First-principles data

At the r2SCAN meta-GGA level, Tl11Cd2Rb5 (Amm2, orthorhombic) shows a formation energy of -0.16 eV atom⁻¹.